Simulation summary

We ran r²SCAN+rVV10 on a freestanding sheet of MoO₂Cl₂ [Cc] (1 monolayer) and found that its mean distance to the closest neighbouring atom is 1.949 Å, its distance between the outermost atomic planes is 4.471 Å, its lattice constant a is 3.927 Å and its lattice parameter b is 7.720 Å.